{"compound": "gaseous SiCl3", "method": "PBE0-D3(BJ)", "dipole moment μ [D]": 0.56, "highest occupied molecular orbital (HOMO) energy [eV]": -7.11, "computed HOMO–LUMO gap [eV]": 3.62, "ZPE correction to the electronic energy [kJ mol⁻¹]": 13.2, "S°(298 K) [J/(mol K)]": 320, "harmonic vibrational frequency of the most intense IR band [cm-1]": 586}
{"compound": "gaseous IrH(SiHCl2)Cp(CO)", "method": "ωB97X-D3(BJ)", "total dipole moment [D]": 5.03}
{"compound": "gaseous Zr(MeCp)(OiPr)3", "method": "PBE0-D3(BJ)", "dipole moment μ [D]": 0.95, "highest occupied molecular orbital (HOMO) energy [eV]": -6.59, "computed HOMO–LUMO gap [eV]": 6.34, "ZPE correction to the electronic energy [kJ mol⁻¹]": 1063.8, "S°(298 K) [J/(mol K)]": 714, "harmonic vibrational frequency of the most intense IR band [cm-1]": 1199}
{"compound": "isolated neutral O–Ca diatomic system", "system": "lowest electronic state found, positive when Ca carries the partial positive charge", "method": "scalar-relativistic r2SCAN", "μ at 0.1 Å separation [D]": 2.61, "μ at 0.125 Å separation [D]": 5.10, "μ at 0.15 Å separation [D]": 4.89, "μ at 0.2 Å separation [D]": 4.48, "μ at 0.25 Å separation [D]": 3.91, "μ at 0.3 Å separation [D]": 2.85}
{"compound": "gaseous ScCl2(NHMe)", "method": "PBE0-D3(BJ)", "dipole moment μ [D]": 3.06, "highest occupied molecular orbital (HOMO) energy [eV]": -7.40, "computed HOMO–LUMO gap [eV]": 5.12, "ZPE correction to the electronic energy [kJ mol⁻¹]": 146.6, "S°(298 K) [J/(mol K)]": 380, "harmonic vibrational frequency of the most intense IR band [cm-1]": 471}
{"compound": "gaseous Ru(EtCp)", "system": "name: (ethylcyclopentadienyl)ruthenium", "method": "ωB97M-V without VV10//ωB97X-D3(BJ)", "permanent dipole moment [D]": 1.53}
{"compound": "isolated neutral Li–Mg diatomic system", "system": "lowest electronic state found, positive when Mg carries the partial positive charge", "method": "scalar-relativistic r2SCAN", "μ at 1.2 Å separation [D]": -1.19, "μ at 1.3 Å separation [D]": -1.35, "μ at 1.4 Å separation [D]": -1.45, "μ at 1.5 Å separation [D]": -1.50, "μ at 1.6 Å separation [D]": -1.52, "μ at 1.8 Å separation [D]": -1.57}
{"compound": "gaseous TaCl(OEt)", "system": "name: chloro(ethoxo)tantalum", "method": "ωB97M-V without VV10//ωB97X-D3(BJ)", "remark": "a ground state's spin is unsure; spin-contaminated", "permanent dipole moment [D]": 3.74}
{"compound": "gaseous PMe2(OMe)", "method": "PBE0-D3(BJ)", "dipole moment μ [D]": 0.67, "highest occupied molecular orbital (HOMO) energy [eV]": -6.37, "computed HOMO–LUMO gap [eV]": 6.25, "ZPE correction to the electronic energy [kJ mol⁻¹]": 308.5, "S°(298 K) [J/(mol K)]": 361, "harmonic vibrational frequency of the most intense IR band [cm-1]": 1122}
{"compound": "gaseous RhI2", "system": "name: rhodium diiodide", "method": "ωB97M-V without VV10//ωB97X-D3(BJ)", "remark": "a ground state's spin is unsure", "permanent dipole moment [D]": 0.00}
{"compound": "gaseous TiCp(NH2)3", "method": "PBE0-D3(BJ)", "dipole moment μ [D]": 0.02, "highest occupied molecular orbital (HOMO) energy [eV]": -6.47, "computed HOMO–LUMO gap [eV]": 5.79, "ZPE correction to the electronic energy [kJ mol⁻¹]": 422.1, "S°(298 K) [J/(mol K)]": 422, "harmonic vibrational frequency of the most intense IR band [cm-1]": 820}
{"compound": "gaseous RhH(SiH3)Cp(CO)", "method": "ωB97X-D3(BJ)", "total dipole moment [D]": 3.00}
{"compound": "gaseous Mo(vinyl)F5", "method": "PBE0-D3(BJ)", "dipole moment μ [D]": 3.01, "highest occupied molecular orbital (HOMO) energy [eV]": -9.13, "computed HOMO–LUMO gap [eV]": 4.36, "ZPE correction to the electronic energy [kJ mol⁻¹]": 143.6, "S°(298 K) [J/(mol K)]": 400, "harmonic vibrational frequency of the most intense IR band [cm-1]": 728}
{"compound": "gaseous MgCpH", "method": "PBE0-D3(BJ)", "dipole moment μ [D]": 1.22, "highest occupied molecular orbital (HOMO) energy [eV]": -7.03, "computed HOMO–LUMO gap [eV]": 6.78, "ZPE correction to the electronic energy [kJ mol⁻¹]": 233.4, "S°(298 K) [J/(mol K)]": 300, "harmonic vibrational frequency of the most intense IR band [cm-1]": 311}
{"compound": "gaseous Y(allyl)3", "method": "PBE0-D3(BJ)", "dipole moment μ [D]": 0.48, "highest occupied molecular orbital (HOMO) energy [eV]": -5.71, "computed HOMO–LUMO gap [eV]": 4.53, "ZPE correction to the electronic energy [kJ mol⁻¹]": 541.1, "S°(298 K) [J/(mol K)]": 472, "harmonic vibrational frequency of the most intense IR band [cm-1]": 822}
{"compound": "gaseous As(NMe2)", "system": "name: (dimethylamido)arsenic", "method": "ωB97M-V without VV10//ωB97X-D3(BJ)", "remark": "a ground state's spin is unsure", "permanent dipole moment [D]": 1.46}
{"compound": "gaseous Cu(SiHCl2)", "method": "ωB97X-D3(BJ)", "total dipole moment [D]": 5.07}
{"compound": "isolated neutral Sc–Fe diatomic system", "system": "lowest electronic state found, positive when Fe carries the partial positive charge", "method": "scalar-relativistic r2SCAN", "μ at 1.1 Å separation [D]": -3.34, "μ at 1.2 Å separation [D]": -3.60, "μ at 1.3 Å separation [D]": -3.55, "μ at 1.4 Å separation [D]": -3.34, "μ at 1.5 Å separation [D]": -3.15, "μ at 1.6 Å separation [D]": -1.90}
{"compound": "gaseous LaBr3", "method": "PBE0-D3(BJ)", "dipole moment μ [D]": 1.43, "highest occupied molecular orbital (HOMO) energy [eV]": -8.40, "computed HOMO–LUMO gap [eV]": 5.70, "ZPE correction to the electronic energy [kJ mol⁻¹]": 4.6, "S°(298 K) [J/(mol K)]": 381, "harmonic vibrational frequency of the most intense IR band [cm-1]": 239}
{"compound": "isolated neutral Ne–Br diatomic system", "system": "lowest electronic state found, positive when Br carries the partial positive charge", "method": "scalar-relativistic r2SCAN", "μ at 2.8 Å separation [D]": -0.19}
{"compound": "gaseous [Ti(OH)4]2", "method": "PBE0-D3(BJ)", "dipole moment μ [D]": 2.48, "highest occupied molecular orbital (HOMO) energy [eV]": -8.52, "computed HOMO–LUMO gap [eV]": 6.84, "ZPE correction to the electronic energy [kJ mol⁻¹]": 283.7, "S°(298 K) [J/(mol K)]": 546, "harmonic vibrational frequency of the most intense IR band [cm-1]": 767}
{"compound": "isolated neutral Kr–Ru diatomic system", "system": "lowest electronic state found, positive when Ru carries the partial positive charge", "method": "scalar-relativistic r2SCAN", "μ at 0.3 Å separation [D]": -2.28, "μ at 0.4 Å separation [D]": 2.37, "μ at 0.45 Å separation [D]": -1.47, "μ at 0.5 Å separation [D]": -1.08, "μ at 0.6 Å separation [D]": -1.18, "μ at 0.7 Å separation [D]": -1.48}
{"compound": "gaseous [MoOF4]2", "method": "PBE0-D3(BJ)", "dipole moment μ [D]": 0.00, "highest occupied molecular orbital (HOMO) energy [eV]": -11.93, "computed HOMO–LUMO gap [eV]": 6.83, "ZPE correction to the electronic energy [kJ mol⁻¹]": 71.9, "S°(298 K) [J/(mol K)]": 500, "harmonic vibrational frequency of the most intense IR band [cm-1]": 753}
{"compound": "isolated neutral Ni–Cs diatomic system", "system": "lowest electronic state found, positive when Cs carries the partial positive charge", "method": "scalar-relativistic r2SCAN", "μ at 0.7 Å separation [D]": 1.74, "μ at 0.8 Å separation [D]": 0.53, "μ at 0.9 Å separation [D]": 0.82, "μ at 1 Å separation [D]": 1.90, "μ at 1.1 Å separation [D]": 2.87, "μ at 1.2 Å separation [D]": 3.58}
{"compound": "gaseous GeMe3(tBu)", "method": "PBE0-D3(BJ)", "dipole moment μ [D]": 0.05, "highest occupied molecular orbital (HOMO) energy [eV]": -7.11, "computed HOMO–LUMO gap [eV]": 6.83, "ZPE correction to the electronic energy [kJ mol⁻¹]": 606.4, "S°(298 K) [J/(mol K)]": 461, "harmonic vibrational frequency of the most intense IR band [cm-1]": 832}
{"compound": "isolated neutral Ne–Au diatomic system", "system": "lowest electronic state found, positive when Au carries the partial positive charge", "method": "scalar-relativistic r2SCAN", "μ at 2 Å separation [D]": -1.79, "μ at 2.2 Å separation [D]": -1.27, "μ at 2.4 Å separation [D]": -0.87, "μ at 2.6 Å separation [D]": -0.57, "μ at 2.8 Å separation [D]": -0.36}
{"compound": "isolated neutral Li–B diatomic system", "system": "lowest electronic state found, positive when B carries the partial positive charge", "method": "scalar-relativistic r2SCAN", "μ at 0.25 Å separation [D]": -1.05, "μ at 0.3 Å separation [D]": -1.30, "μ at 0.35 Å separation [D]": -1.55, "μ at 0.4 Å separation [D]": -1.80, "μ at 0.45 Å separation [D]": -2.06, "μ at 0.5 Å separation [D]": -2.31}
{"compound": "an isolated pair of neutral As and Tc atoms", "system": "lowest electronic state found, positive if the Tc end is positive", "method": "scalar-relativistic r2SCAN", "μ at 0.3 Å separation [D]": -3.60, "μ at 0.35 Å separation [D]": 0.98, "μ at 0.4 Å separation [D]": 0.64, "μ at 0.45 Å separation [D]": 0.03, "μ at 0.5 Å separation [D]": -1.08, "μ at 0.6 Å separation [D]": -2.45}
{"compound": "isolated neutral Kr–Os diatomic system", "system": "lowest electronic state found, positive when Os carries the partial positive charge", "method": "scalar-relativistic r2SCAN", "μ at 0.8 Å separation [D]": -1.34, "μ at 0.9 Å separation [D]": -0.44, "μ at 1 Å separation [D]": -0.91, "μ at 1.1 Å separation [D]": -0.71, "μ at 1.2 Å separation [D]": -0.29, "μ at 1.3 Å separation [D]": -0.14}
{"compound": "gaseous Ta(NMe2)", "method": "PBE0-D3(BJ)", "dipole moment μ [D]": 1.47, "highest occupied molecular orbital (HOMO) energy [eV]": -4.73, "computed HOMO–LUMO gap [eV]": 3.12, "ZPE correction to the electronic energy [kJ mol⁻¹]": 213.1, "S°(298 K) [J/(mol K)]": 334, "harmonic vibrational frequency of the most intense IR band [cm-1]": 3000}
{"compound": "gaseous TiCp2(OtBu)2", "method": "PBE0-D3(BJ)", "dipole moment μ [D]": 1.00, "highest occupied molecular orbital (HOMO) energy [eV]": -5.77, "computed HOMO–LUMO gap [eV]": 4.75, "ZPE correction to the electronic energy [kJ mol⁻¹]": 1105.3, "S°(298 K) [J/(mol K)]": 659, "harmonic vibrational frequency of the most intense IR band [cm-1]": 1236}
{"compound": "gaseous Ta(NtBu)H(NEtMe)2", "method": "PBE0-D3(BJ)", "dipole moment μ [D]": 2.88, "highest occupied molecular orbital (HOMO) energy [eV]": -6.35, "computed HOMO–LUMO gap [eV]": 6.03, "ZPE correction to the electronic energy [kJ mol⁻¹]": 928.3, "S°(298 K) [J/(mol K)]": 623, "harmonic vibrational frequency of the most intense IR band [cm-1]": 1349}